We ran transition-state theory on r2SCAN+rVV10 on the reaction [C2H3O2]* + Ru(dmbd)(CO)3 → [C2H3O2]Ru(dmbd)(CO)2* + CO (Ru(dmbd)(CO)3 = tricarbonyl(2,3-dimethylbutadiene)ruthenium) at a full inhibitor layer of acetic acid (bound by AcOH + OH* → C2H3O2* + H2O; 3.4 per nm²), less one molecule per cell, on OH-terminated amorphous SiO2 (4.1 OH nm⁻²) (surface cell area 1.45 nm², p = 10 Pa) (remark: not checked against measurements; an unconfirmed saddle; one patch of a glass that a learned potential made; the slab has a lower form; with estimated vibrations) and found that its log10 of the net rate per site in s⁻¹, ignoring competing reactions (150 °C) is -13.0, its log10 of the net rate per site in s⁻¹, ignoring competing reactions (250 °C) is -10.7 and its log10 of the net rate per site in s⁻¹, ignoring competing reactions (350 °C) is -9.0.
We ran transition-state theory on r2SCAN+rVV10 on the reaction Ru(C6H6)(chd) → C12H13Ru* + H* (by C-H scission; Ru(C6H6)(chd) = (benzene)(1,3-cyclohexadiene)ruthenium) on bare Ru(0001) (1.01 nm² cell, gas at 10 Pa) (remark: this method missed its lab check on sticking probabilities; assumes that the H is carried off; crowded by its periodic images; the adsorbed molecule has a nearly broken bond) and found that its log10 of the net rate per site in s⁻¹, ignoring competing reactions (150 °C) is 4.1, its log10 of the net rate per site in s⁻¹, ignoring competing reactions (250 °C) is 4.2, its log10 of the net rate per site in s⁻¹, ignoring competing reactions (350 °C) is 4.1 and its log10 of the net rate per site in s⁻¹, ignoring competing reactions (450 °C) is 4.1.
When the reaction [C6H5N]H* + Hf(NMe2)4 → [C6H5N]Hf(NMe2)3* + HNMe2 (Hf(NMe2)4 = tetrakis(dimethylamido)hafnium) at a full inhibitor layer of aniline (bound by aniline → C6H6N* + ½ H2; 2.0 per nm²), less one molecule per cell, on clean (0001) surface of cobalt (surface cell area 1.47 nm², p = 10 Pa) is calculated with transition-state theory on optB88-vdW//r2SCAN+rVV10 (remark: not checked against measurements; with estimated vibrations), the log10 of the net rate per site in s⁻¹, ignoring competing reactions (150 °C) is 2.7, the log10 of the net rate per site in s⁻¹, ignoring competing reactions (250 °C) is 1.3 and the log10 of the net rate per site in s⁻¹, ignoring competing reactions (350 °C) is 0.2.
When the reaction Hf(NO3)4 → HfN4O12* (with its ring open) at a full inhibitor layer of butanethiol (bound by BuSH → C4H9* + S* + ½ H2; 2.7 per nm²), less one molecule per cell, on bare W(110) (1.48 nm² cell, gas at 10 Pa) is calculated with transition-state theory on optB88-vdW//r2SCAN+rVV10 (remark: not checked against measurements; a higher saddle may lie on the way; an upper limit; with estimated vibrations), the log10 of the net rate per site in s⁻¹, ignoring competing reactions (150 °C) is 4.1, the log10 of the net rate per site in s⁻¹, ignoring competing reactions (250 °C) is 4.0 and the log10 of the net rate per site in s⁻¹, ignoring competing reactions (350 °C) is 4.0.
When the reaction HfCl4 → HfCl3* + Cl* at a full inhibitor layer of ethanol (bound by EtOH → C2H5O* + ½ H2; 6.7 per nm²), less one molecule per cell, on bare TiN(100) slab (surface cell area 1.78 nm², p = 10 Pa) is calculated with transition-state theory on optB88-vdW//r2SCAN+rVV10 (remark: not checked against measurements; from a constrained structure, not a true saddle; the rate leaves out the wait in a deeper state, so may be far too fast; the top may be a constrained point on the way into the layer; with estimated vibrations), the log10 of the net rate per site in s⁻¹, ignoring competing reactions (150 °C) is 3.2, the log10 of the net rate per site in s⁻¹, ignoring competing reactions (250 °C) is 2.5 and the log10 of the net rate per site in s⁻¹, ignoring competing reactions (350 °C) is 2.1.
We ran transition-state theory on optB88-vdW//r2SCAN+rVV10 on the reaction HfI4 → HfI3* + I* on hydroxylated m-ZrO2(-111) with 4.5 × 10¹⁴ bridging OH/cm² (surface cell area 1.33 nm², p = 10 Pa) (remark: r2SCAN+rVV10 missed its lab check on sticking probabilities; includes a rearrangement of the surface; the product can fall back, so it assumes a further step that takes 1 s) and found that its log10 of the net rate per site in s⁻¹, ignoring competing reactions (150 °C) is -0.2, its log10 of the net rate per site in s⁻¹, ignoring competing reactions (250 °C) is -0.1, its log10 of the net rate per site in s⁻¹, ignoring competing reactions (350 °C) is -0.1 and its log10 of the net rate per site in s⁻¹, ignoring competing reactions (450 °C) is 0.0.
When the reaction CH3O3S* + H* → MeSO3H at a full inhibitor layer of methanesulfonic acid (bound by MeSO3H + OH* → CH3SO3* + H2O; 4.2 per nm²) on amorphous HfO2 with 6.7 OH per nm² (1.19 nm² cell) is calculated with transition-state theory on HSE06-D3(BJ)//r2SCAN+rVV10 (remark: r2SCAN+rVV10 missed its lab check on layers' densities and losses; a higher saddle may lie on the way; one patch of a glass that a learned potential made; the loss may only thin the layer), the log10 of the net rate per site in s⁻¹, ignoring competing reactions (150 °C) is -8.6, the log10 of the net rate per site in s⁻¹, ignoring competing reactions (250 °C) is -3.4, the log10 of the net rate per site in s⁻¹, ignoring competing reactions (350 °C) is 0.1 and the log10 of the net rate per site in s⁻¹, ignoring competing reactions (450 °C) is 2.7.
We ran transition-state theory on HSE06-D3(BJ)//r2SCAN+rVV10 on the reaction Ru(chd)(CO)3 → RuC9H8O3(NH2)* (in which the surface's Si-N bond parts, with what it took from the surface in brackets; Ru(chd)(CO)3 = tricarbonyl(1,3-cyclohexadiene)ruthenium) at a full inhibitor layer of acetylacetone (enol) (bound by Hacac + NH2* → C5H7O2* + NH3; 3.4 per nm²), less one molecule per cell, on a-Si3N4 with 4.3 NH2/nm² and 4.3 NH/nm² (surface cell area 1.16 nm², p = 10 Pa) (remark: not checked against measurements; a lower path may exist; its edge-sharing tetrahedra may be unusually reactive; one patch of a glass that a learned potential made; the product can fall back, so it assumes a further step that takes 1 s; the slab has a lower form; with estimated vibrations) and found that its log10 of the net rate per site in s⁻¹, ignoring competing reactions (150 °C) is -21.9, its log10 of the net rate per site in s⁻¹, ignoring competing reactions (250 °C) is -20.7 and its log10 of the net rate per site in s⁻¹, ignoring competing reactions (350 °C) is -20.0.
We ran transition-state theory on rev-vdW-DF2//r2SCAN+rVV10 on the reaction O-H* + HfCl4 → O-HfCl3* + HCl at a full inhibitor layer of butylphosphonic acid (bound by BuPO3H2 + OH* → PC4H10O3* + H2O; 5.6 per nm²), less one molecule per cell, on model native oxide of Cu: Cu2O(100), bridging OH coverage 5.6 per nm² (surface cell area 1.43 nm², p = 10 Pa) (remark: not checked against measurements; from a constrained structure, not a true saddle; the reference layer relaxed to a lower form; the true top may be higher; with estimated vibrations) and found that its log10 of the net rate per site in s⁻¹, ignoring competing reactions (150 °C) is -13.9, its log10 of the net rate per site in s⁻¹, ignoring competing reactions (250 °C) is -11.3 and its log10 of the net rate per site in s⁻¹, ignoring competing reactions (350 °C) is -9.5.
We ran transition-state theory on ωB97M-V//r2SCAN+rVV10 on the reaction O-H* + Ru(chd)(CO)3 → O-Ru(CO)3(chd·H)* (Ru(chd)(CO)3 = tricarbonyl(1,3-cyclohexadiene)ruthenium) on amorphous Al2O3 with 7.2 OH per nm² (1.11 nm² cell, gas at 10 Pa) (remark: r2SCAN+rVV10 missed its lab check on sticking probabilities; a lower path may exist; one patch of a glass that a learned potential made; the product can fall back, so it assumes a further step that takes 1 s; the slab has a lower form; with estimated vibrations) and found that its log10 of the net rate per site in s⁻¹, ignoring competing reactions (150 °C) is -14.9, its log10 of the net rate per site in s⁻¹, ignoring competing reactions (250 °C) is -14.8, its log10 of the net rate per site in s⁻¹, ignoring competing reactions (350 °C) is -14.6 and its log10 of the net rate per site in s⁻¹, ignoring competing reactions (450 °C) is -14.5.
When the reaction HfCpCl3 → HfCl3* + C5H5* (HfCpCl3 = trichloro(cyclopentadienyl)hafnium) at a full inhibitor layer of butanethiol (bound by BuSH → C4H9S* + ½ H2; 6.1 per nm²) on clean (111) surface of copper (surface cell area 1.48 nm², p = 10 Pa) is calculated with transition-state theory on rev-vdW-DF2//r2SCAN+rVV10 (remark: not checked against measurements; a surface atom is drawn up, over an unknown barrier; from a constrained structure, not a true saddle; its electronic state is in doubt; the final products' energy is unknown; with estimated vibrations), the log10 of the net rate per site in s⁻¹, ignoring competing reactions (150 °C) is -49.2, the log10 of the net rate per site in s⁻¹, ignoring competing reactions (250 °C) is -40.0 and the log10 of the net rate per site in s⁻¹, ignoring competing reactions (350 °C) is -33.8.
When the reaction O-H* + MoCl5 → O-MoCl4* + HCl at a full inhibitor layer of butanethiol (bound by BuSH + OH* → C4H9S* + H2O; 2.7 per nm²), less one molecule per cell, on OH-terminated amorphous TiO2 (4.1 OH nm⁻²) (surface cell area 1.46 nm², p = 10 Pa) is calculated with transition-state theory on HSE06-D3(BJ)//r2SCAN+rVV10 (remark: not checked against measurements; from a constrained structure, not a true saddle; one patch of a glass that a learned potential made; other bonds change too; the separated products may be too high; the true top may be higher; with estimated vibrations), the log10 of the net rate per site in s⁻¹, ignoring competing reactions (250 °C) is -1.4, the log10 of the net rate per site in s⁻¹, ignoring competing reactions (400 °C) is 1.3 and the log10 of the net rate per site in s⁻¹, ignoring competing reactions (550 °C) is 0.9.